Q: What does r²SCAN+rVV10 give for Sr₂CeS₄ (Pbam)?
A: The heat of formation is -2.3 eV per atom.

Task: estimate the r²SCAN result for LiCu₅AgBe₃ (P4mm).
Answer: bulk modulus K 105 GPa

Q: What does r²SCAN+U give for Li4CrV3O8 (R-3m)?
A: The bulk modulus K is 132 GPa.

Q: What does phonons alone in r²SCAN, at 300 K give for Na₂AgAl₄Si₂ (P4/nmm) (spin-orbit: if heavy)?
A: The ρph(300 K) from r2SCAN with any SOC correction is 25.31 micro-ohm cm and the r2SCAN electron mean free path at 300 K, including any spin-orbit correction is 20.5 nm.

Task: estimate the r²SCAN+rVV10 result for AlNOF₄ (P2₁).
Answer: heat of formation -2.5 eV per atom

Task: estimate the r²SCAN result for Pa₃Tc₂RhSn₃ (P6̄2m).
Answer: current spin polarisation (positive for majority spin) 0.00 %, ħω_p (minimum over directions) 1.67 eV, max. eigenvalue of the ωp tensor 2.96 eV, ρ0λ 30.5 10⁻¹⁶ Ω m², product of bulk resistivity and mean free path along the most favourable axis 19.7 10⁻¹⁶ Ω m² and resistivity scaling figure of merit ρ0 × λ (worst axis) 42.0 10⁻¹⁶ Ω m²

Q: What does MPB, on r²SCAN with the gap of HSE06 give for Pb₂BiMgTiNbO₉ (P3c1)?
A: The smallest centre-to-centre separation of a waveguide pair at λ = 450 nm is 526 nm.

Task: estimate the r²SCAN result for TiB12 (Fm-3m).
Answer: bulk modulus K 230 GPa

Q: What does r²SCAN give for the (100) facet of MnAg₃ (Cmmm)?
A: The γ_surf is 1.1 J m⁻².

Q: What does r²SCAN give for the (111) facet of NaPb₂IO₆ (Pa3̄) (remark: perhaps lowered by a distortion)?
A: The γ_surf is 0.6 J m⁻².

Task: estimate the r²SCAN result for the (111) facet of BiNi₂O₄ (Fd3̄m).
Answer: work function Φ 3.4 eV

Task: estimate the Boltzmann equation in the hybrid HSE06 result for GaAlF6 (R-3) (temperature: 300).
Answer: average lattice thermal conductivity at 300 K (HSE06) 8.7 W/m·K, lattice thermal conductivity along the least conductive direction at 300 K (BTE, HSE06) 7.90 W/m·K, κL anisotropy (max/min) at 300 K from the HSE06 phonon BTE 1.31, avg. phonon linewidth/frequency (300 K, BTE, HSE06) 1.83 % and off-diagonal share of the lattice thermal conductivity at 300 K in an HSE06 BTE calculation 4.91 %